1. K6SrF8 [R-3]: PET-MAD-S 1.6 (machine-learned potential) (remark: without LO-TO splitting) top zone-centre optical mode 313 cm^-1